Calculated properties

tetragonal Ba2BiLuO6 (I4/m, tetragonal)
functional: G0W0 with spin-orbit coupling
computed band gap: 3.60 eV